Calculated properties

At the LDA (VWN)+U level, monoclinic PtMnS4 (space group P2/m) shows a largest on-site spin moment of 3.636 μ_B.